Computed values

According to rev-vdW-DF2, an ordered monolayer of the thiol C8H18S (R-SH → RS* + ½ H2, R = octyl) on unmodified ZrN (100) surface (remark: this kind of calculation missed its lab check) has a molecular areal density of lowest energy per molecule (candidates 3.18, 3.82 and 4.77) of 3.82 molecules/nm². According to rev-vdW-DF2, an ordered monolayer of the amine C6H7N (R-NH2 → RNH2*, R = phenyl) on bare rutile TiO2(110) (remark: this kind of calculation missed its lab check; sensitive to the slab's thickness; at one density or more, not every molecule is bonded to the surface) has a molecular areal density of lowest energy per molecule (candidates 2.61, 3.49 and 5.23) of 2.61 molecules/nm². According to optB88-vdW on rev-vdW-DF2 geometries, an ordered monolayer of the carboxylic acid C7HF5O2 (R-COOH → RCOO* + ½ H2, R = pentafluorophenyl) on unmodified TiN (100) surface (remark: this kind of calculation missed its lab check) has a molecular areal density of lowest energy per molecule (candidates 2.8, 3.2 and 3.74) of 3.74 molecules/nm². According to BEEF-vdW on rev-vdW-DF2 geometries, an ordered monolayer of the sulfonic acid C18H38O3S (R-SO3H → RSO3* + H*, R = octadecyl, H* on a surface anion) on pristine m-ZrO₂(001) (remark: this kind of calculation missed its lab check; at one density or more, includes a rearrangement of the surface) has a surface coverage giving the lowest energy per molecule, out of 2.48 and 3.73 of 2.48 molecules/nm². According to BEEF-vdW on rev-vdW-DF2 geometries, an ordered monolayer of the carboxylic acid C19H38O2 (R-COOH → RCOO* + ½ H2, R = octadecyl) on (111) face of bare palladium (remark: this kind of calculation missed its lab check; r2SCAN+rVV10's magnetism here may be an artefact) has a molecular areal density of lowest energy per molecule (candidates 3.81, 4.36 and 5.09) of 3.81 molecules/nm². At the r2SCAN+rVV10 on rev-vdW-DF2 geometries level, an ordered monolayer of the alkyne C6H10 (Ge-H* + R-C≡CH → Ge-CH=CHR*, R = butyl) on Ge(111) with every atop Ge site capped by one H atom (remark: this kind of calculation missed its lab check) shows a surface coverage giving the lowest energy per molecule, out of 3.61 and 4.81 of 4.81 molecules/nm². At the r2SCAN+rVV10 on rev-vdW-DF2 geometries level, an ordered monolayer of the amine C6H7N (R-NH2 → RNH2*, R = phenyl) on bare rutile GeO2(110) (remark: this kind of calculation missed its lab check; sensitive to the slab's thickness; at one density or more, not every molecule is bonded to the surface) shows a molecular areal density of lowest energy per molecule (candidates 2.8, 3.74 and 4.2) of 2.80 molecules/nm². According to BEEF-vdW on rev-vdW-DF2 geometries, an ordered monolayer of the phosphonic acid C11H23O3P (R-PO(OH)2 → RPO3H* + H*, R = undec-10-enyl, H* on a surface anion) on bare AlN(10-10) (remark: this kind of calculation missed its lab check; at one density or more, protons moved, so the layer isn't quite the equation's product; at one density or more, the molecules pull a cation off the surface, and may etch it) has a molecular areal density of lowest energy per molecule (candidates 2.59, 3.24 and 4.32) of 3.24 molecules/nm². According to rev-vdW-DF2, an ordered monolayer of the carboxylic acid C5H10O2 (R-COOH → RCOO* + H*, R = butyl, H* on a surface anion) on unmodified GaN (10-10) surface (remark: this kind of calculation missed its lab check) has a molecular areal density of lowest energy per molecule (candidates 2.43, 3.04 and 4.06) of 2.43 molecules/nm². At the rev-vdW-DF2 level, an ordered monolayer of the phosphonic acid C10H6F17O3P (R-PO(OH)2 → RPO3* + H2, R = 1H,1H,2H,2H-perfluorodecyl) on (111) face of bare platinum (remark: this kind of calculation missed its lab check) shows a molecular areal density of lowest energy per molecule (candidates 2.5, 3 and 3.75) of 3.00 molecules/nm². At the optB88-vdW on rev-vdW-DF2 geometries level, an ordered monolayer of the amine C6H7N (R-NH2 → RNH2*, R = phenyl) on bare tetragonal SrTiO3(001), SrO-ended (remark: this kind of calculation missed its lab check; at one density or more, protons moved, so the layer isn't quite the equation's product) shows a molecular areal density of lowest energy per molecule (candidates 2.2, 3.3 and 4.95) of 2.20 molecules/nm². At the BEEF-vdW on rev-vdW-DF2 geometries level, an ordered monolayer of the amine C10H6F17N (R-NH2 → RNH2*, R = 1H,1H,2H,2H-perfluorodecyl) on bare Re(0001) (remark: this kind of calculation missed its lab check) shows a molecular areal density of lowest energy per molecule (candidates 2.54, 3.05 and 3.81) of 2.54 molecules/nm². At the optB88-vdW on rev-vdW-DF2 geometries level, an ordered monolayer of the alcohol C12H26O (R-OH → RO* + H*, R = dodecyl, H* on a surface anion) on clean rutile SnO₂ (110) surface (remark: this kind of calculation missed its lab check; sensitive to the slab's thickness; at one density or more, protons moved, so the layer isn't quite the equation's product) shows a molecular areal density of lowest energy per molecule (candidates 2.33, 3.11 and 4.66) of 2.33 molecules/nm². According to rev-vdW-DF2, an ordered monolayer of the thiol C8H18S (R-SH → RS* + ½ H2, R = octyl) on bare CoSi2(111), ending in a Si-Co-Si trilayer (remark: this kind of calculation missed its lab check) has a molecular areal density of lowest energy per molecule (candidates 3.28, 4.1 and 5.47) of 3.28 molecules/nm². At the r2SCAN+rVV10 on rev-vdW-DF2 geometries level, an ordered monolayer of the phosphonic acid C12H24F3O3P (R-PO(OH)2 → RPO3H* + ½ H2, R = 12,12,12-trifluorododecyl) on bare NiAl(110) (remark: this kind of calculation missed its lab check) shows a molecular areal density of lowest energy per molecule (candidates 2.89, 3.46 and 4.33) of 4.33 molecules/nm². At the optB88-vdW on rev-vdW-DF2 geometries level, an ordered monolayer of the sulfonic acid C12H26O3S (R-SO3H → RSO3* + ½ H2, R = dodecyl) on (110) face of bare tantalum (remark: this kind of calculation missed its lab check) shows a molecular areal density of lowest energy per molecule (candidates 3.72, 4.35 and 5.21) of 3.72 molecules/nm².